Calculated properties

r2SCAN+D3(BJ) run on 4H-Ag [P63/mmc], (0001) surface, 7.0 Å film (remark: doubtful: it includes the strain energy of another functional's geometry) finished: surface energy = 1.30 J/m² [observed: Ag (Fm-3m): mean surface energy = 1.14 J/m² (crystal-vapour)]
DFT-PBEsol run on TiHf2N3 [Immm, orthorhombic], (001) face, 18.7 Å thick layer finished: mean distance to the nearest neighbour = 2.158 Å, distance between the film's outermost nuclei = 17.00 Å, shortest distance between two atoms = 2.044 Å